First-principles data

Calculations on SiBr4 adsorbate on a bare m-ZrO2(-111) slab (coverage 0.75 per nm², intact) with r2SCAN+rVV10 (remark: at best metastable, as a reacted form is lower in r2SCAN+rVV10) yield a shortest Br(adsorbate)-Zr(surface) bond length of 3.22 angstrom and a largest Br-Si bond length change, adsorbed minus free molecule of 0.021 angstrom.